| crystal | symmetry | theory | enthalpy of formation [eV atom⁻¹] | measured |
|---|---|---|---|---|
| LiAlMo2O8 (lithium aluminum molybdate) | R-3, No. 148 | r²SCAN+U | -2.27 | - |
| half-Heusler SnPtSc | - | r²SCAN | -1.11 | - |
| InPd3Mg3Sb2 | P3m1, No. 156 | r²SCAN | -0.61 | - |
| V3Nb2Rb3O14 | P31m, No. 157 | r²SCAN | -2.58 | - |
| CsAcGeSe4 | P21 | r²SCAN | -1.45 | - |
| PbTlAu4Sb2 | Pm, No. 6 | r²SCAN | -0.07 | - |
| NbMn3O6 | P1, No. 1 | r²SCAN+rVV10 | -2.35 | - |
| BN (boron nitride) | R-3m, No. 166 | optB86b-vdW | -1.35 | BN (hexagonal, P63/mmc): formation enthalpy -254.4 kJ/mol (298 K) |
| LiInGeS4 | I-4 | r²SCAN+rVV10 | -0.81 | - |
| PdK2H2 | I4/mmm, No. 139 | r²SCAN | -0.31 | - |
| Mg2InGa | P4/mmm | r²SCAN | -0.11 | - |
| Sr2Se2S | I4_1md, No. 109 | r²SCAN+rVV10 | -1.85 | - |
| Be3Rh2Sc | P6/mmm, No. 191 | r²SCAN | -0.58 | - |
| Si3P2 | P21/m | r²SCAN | -0.08 | - |
| Pr4Sc3Rh5O18 | P21/c | r²SCAN | -2.54 | - |
| IrLaB | P2_1/c, No. 14 | GGA-PBE | -0.68 | - |
| Tl2TiS3 | Cmcm | r²SCAN+rVV10 | -0.98 | - |
| BiTl2F5 | Amm2, No. 38 | r²SCAN+rVV10 | -2.26 | - |
| Cd2Os(CN)6 (cadmium hexacyanoosmate(II)) | P-31m, No. 162 | r²SCAN+rVV10 | 0.11 | - |
| Ga2Ca3Si3O12 | Ia-3d, No. 230 | r²SCAN | -3.00 | - |
| PtAlSi | Pnma | r²SCAN | -0.58 | - |
| AuAg3Cs4I8 | Pm, No. 6 | r²SCAN+rVV10 | -0.98 | - |
| chalcopyrite copper aluminum telluride | - | r²SCAN+rVV10 | -0.40 | - |
| Hg3PCl3 | P-3m1, No. 164 | r²SCAN+rVV10 | -0.62 | - |
| TaKSe2 | P6_3/mmc, No. 194 | r²SCAN | -1.08 | - |
| ZnPd3Sb8 | R-3, No. 148 | r²SCAN | -0.22 | - |
| ordered Zr0.5Ti0.5Al2 | R-3m, No. 166 | r²SCAN | -0.48 | - |
| Cs2SrCdBr6 | I4/m | r²SCAN+rVV10 | -1.88 | - |
| Ti2RuIr | Fm-3m | GGA-PBEsol | -0.78 | - |
| AcLiSb2Se | P4/nmm, No. 129 | GGA-PBEsol | -1.08 | - |
| Ni3Zr2Si4 | Cmce, No. 64 | r²SCAN | -0.81 | - |
| Al2LaSi2 | P-3m1, No. 164 | r²SCAN+rVV10 | -0.46 | - |